Simulation summary

compound  space group  theory  result
orthorhombic WO(PO4)  #19  r²SCAN+U  W-projected mean phonon frequency 195 cm⁻¹; P-projected mean phonon frequency 659 cm⁻¹; O-projected mean phonon frequency 506 cm⁻¹
rhombohedral TlNdS2  #166  r²SCAN+rVV10  Tl-projected mean phonon frequency 43 cm⁻¹; Nd-projected mean phonon frequency 110 cm⁻¹; S-projected mean phonon frequency 203 cm⁻¹
monoclinic YVF7  #14  r²SCAN+U  Y-projected mean phonon frequency 194 cm⁻¹; V-projected mean phonon frequency 378 cm⁻¹; F-projected mean phonon frequency 298 cm⁻¹
CaY2Se4  Imma  r²SCAN+rVV10  Ca-projected mean phonon frequency 175 cm⁻¹; Y-projected mean phonon frequency 145 cm⁻¹; Se-projected mean phonon frequency 136 cm⁻¹
A15 Ti3Ir  -  DFT (r2SCAN)  Ti-projected mean phonon frequency 188 cm⁻¹; Ir-projected mean phonon frequency 112 cm⁻¹
SrRuF6  C2  DFT (r2SCAN)  Sr-projected mean phonon frequency 134 cm⁻¹; Ru-projected mean phonon frequency 272 cm⁻¹; F-projected mean phonon frequency 293 cm⁻¹
trigonal CsNp(PO4)2  #147  DFT (r2SCAN)  Cs-projected mean phonon frequency 50 cm⁻¹; Np-projected mean phonon frequency 140 cm⁻¹; P-projected mean phonon frequency 616 cm⁻¹; O-projected mean phonon frequency 463 cm⁻¹
orthorhombic Rb2Co3S4  #72  DFT (r2SCAN)  Rb-projected mean phonon frequency 73 cm⁻¹; Co-projected mean phonon frequency 170 cm⁻¹; S-projected mean phonon frequency 233 cm⁻¹
cubic Cs2NaInF6  #225  DFT (r2SCAN)  Cs-projected mean phonon frequency 73 cm⁻¹; Na-projected mean phonon frequency 180 cm⁻¹; In-projected mean phonon frequency 181 cm⁻¹; F-projected mean phonon frequency 242 cm⁻¹
trigonal Mg2ZnP2  #156  DFT (r2SCAN)  Mg-projected mean phonon frequency 222 cm⁻¹; Zn-projected mean phonon frequency 129 cm⁻¹; P-projected mean phonon frequency 253 cm⁻¹
cubic Mg3Ir3Si8  #216  DFT (r2SCAN)  Mg-projected mean phonon frequency 196 cm⁻¹; Ir-projected mean phonon frequency 144 cm⁻¹; Si-projected mean phonon frequency 303 cm⁻¹
rhombohedral LiHoSe2  #166  DFT (r2SCAN)  Li-projected mean phonon frequency 181 cm⁻¹; Ho-projected mean phonon frequency 103 cm⁻¹; Se-projected mean phonon frequency 137 cm⁻¹
monoclinic BaLa2F8  #12  DFT (r2SCAN)  Ba-projected mean phonon frequency 106 cm⁻¹; La-projected mean phonon frequency 138 cm⁻¹; F-projected mean phonon frequency 247 cm⁻¹
triclinic MnCrO3  #2  r²SCAN+U  Mn-projected mean phonon frequency 273 cm⁻¹; Cr-projected mean phonon frequency 310 cm⁻¹; O-projected mean phonon frequency 465 cm⁻¹
Rb6IBr5  C2/m  r²SCAN+rVV10  Rb-projected mean phonon frequency 72 cm⁻¹; I-projected mean phonon frequency 61 cm⁻¹; Br-projected mean phonon frequency 72 cm⁻¹
monoclinic CaMgF4  #15  DFT (r2SCAN)  Ca-projected mean phonon frequency 236 cm⁻¹; Mg-projected mean phonon frequency 336 cm⁻¹; F-projected mean phonon frequency 289 cm⁻¹
orthorhombic Cs2NaScP2  #72  r²SCAN+rVV10  Cs-projected mean phonon frequency 57 cm⁻¹; Na-projected mean phonon frequency 166 cm⁻¹; Sc-projected mean phonon frequency 221 cm⁻¹; P-projected mean phonon frequency 208 cm⁻¹
MgPdF6  P-31c  DFT (r2SCAN)  Mg-projected mean phonon frequency 318 cm⁻¹; Pd-projected mean phonon frequency 282 cm⁻¹; F-projected mean phonon frequency 335 cm⁻¹
C5H9N2O8Tm  C2221  r²SCAN+rVV10  N-projected mean phonon frequency 641 cm⁻¹; H-projected mean phonon frequency 1668 cm⁻¹; Tm-projected mean phonon frequency 137 cm⁻¹; C-projected mean phonon frequency 910 cm⁻¹; O-projected mean phonon frequency 480 cm⁻¹
cubic BaCaAuBi  #216  r²SCAN+rVV10  Ba-projected mean phonon frequency 88 cm⁻¹; Ca-projected mean phonon frequency 120 cm⁻¹; Au-projected mean phonon frequency 31 cm⁻¹; Bi-projected mean phonon frequency 69 cm⁻¹
Tl2MnGeTe4  I-42m  r²SCAN+rVV10  Tl-projected mean phonon frequency 38 cm⁻¹; Mn-projected mean phonon frequency 144 cm⁻¹; Ge-projected mean phonon frequency 174 cm⁻¹; Te-projected mean phonon frequency 90 cm⁻¹
monoclinic lutetium calcium oxyborate (Ca4LuO(BO3)3)  #8  DFT (r2SCAN)  Ca-projected mean phonon frequency 228 cm⁻¹; Lu-projected mean phonon frequency 126 cm⁻¹; B-projected mean phonon frequency 905 cm⁻¹; O-projected mean phonon frequency 464 cm⁻¹
orthorhombic LiSmEu2O4  #62  DFT (r2SCAN)  Li-projected mean phonon frequency 492 cm⁻¹; Sm-projected mean phonon frequency 143 cm⁻¹; Eu-projected mean phonon frequency 103 cm⁻¹; O-projected mean phonon frequency 330 cm⁻¹
monoclinic Sr5P8  #12  r²SCAN+rVV10  Sr-projected mean phonon frequency 115 cm⁻¹; P-projected mean phonon frequency 265 cm⁻¹